Computed values

thermal ALD of CuAl2 on Al/Cu-terminated θ-CuAl2(101) from Cu(hfac)(vtms), then AlH(CH3)2, doses: 10 Pa for 2 s then 100 Pa for 10 s, with 5 s purges, hfac: hexafluoroacetylacetonate, vtms: vinyltrimethylsilane, SiC5H12 by a mean-field microkinetic model on rev-vdW-DF2 (worse than guessing on published processes) (remark: this model missed its lab check; the precursor already loosens a ligand as it lands; the model has no sink for the precursor's carbon, so any that stays limits growth; saturation is unsure, as dense layers rebuild the surface; the cycles deposit an excess of the co-reactant's metal, with solid Al2O3 favoured; the co-reactant alone keeps depositing its own metal; not yet steady) → net Al atom uptake per ALD cycle at 200 °C 60000 atoms/nm², net Cu atom uptake per ALD cycle at 200 °C 0.049 atoms/nm², net Al atom uptake per ALD cycle at 300 °C 1.6e+06 atoms/nm², net Cu atom uptake per ALD cycle at 300 °C 0.053 atoms/nm²